Simulation summary

sulfur at the Σ5 (001) twist grain boundary in body-centered cubic molybdenum, one solute atom per 0.99 nm² by r2SCAN (remark: this method missed its lab check) => segregation energy from a substitutional site in bulk Mo (negative if bound) (most stable site) -2.68 eV